crystal & space group & case & theory & remark & result \\
\hline
VCr(010) slab & Cmmm & film 8.3 angstroms in thickness & mBEEF & doubtful: the cell isn't fully relaxed & surface formation energy 2.9 J m⁻² \\
Al2B4As3PSb2 & Cm & - & PET-OMAD-S (machine-learned potential) & - & formation energy 0.1 eV atom⁻¹ \\
Ga3Al2As3PSb & C2 & - & DFT-PBEsol & - & electron effective mass 0.07 m0 \\
Nb3Ru4Cu(100) slab & I4/mmm & film 6.6 angstroms in thickness & PET-MAD-S 1.6 (machine-learned potential) & - & surface formation energy 2.5 J m⁻² \\